TiSi2O6 [C222], +1.5% biaxial strain parallel to (001) by DFT (r2SCAN) -> elastic strain energy 2.234 meV per atom, average in-plane stress (σ_xx + σ_yy)/2 (tensile > 0) 1.692 GPa